Calculated properties

## SrZnPF in P4/nmm
hybrid DFT (HSE06) results
formation energy: -2.0 eV per atom

## Y2CuO2 in I4/mmm
DFT (PBEsol) results
formation energy: -2.3 eV per atom

## CdGeN2 in Pca2_1
DFT (r2SCAN) results
formation energy: -0.1 eV per atom

## Th2GeON in I-4m2
DFT (r2SCAN) results
formation energy: -2.2 eV per atom

## LaTbC4 in C2/m
DFT (r2SCAN) results
formation energy: -0.3 eV per atom

## NaBaGe3Te in Cmcm
r²SCAN+rVV10 results
formation energy: -0.6 eV per atom

## CaPbBr4 in P2_12_12
rev-vdW-DF2 results
formation energy: -1.5 eV per atom

## RbGeF3 in R3m
DFT (r2SCAN) results
formation energy: -2.6 eV per atom